Within SCAN, NiPtCuAl (space group #47) (on the lattice of AgPtCuAl) is found to have a density of states within about 0.2 eV of the Fermi level of 0.307 states/eV per atom, a mean Fermi velocity of 4.217 10⁵ m/s and a largest spin moment on one atom of 0.000 μB.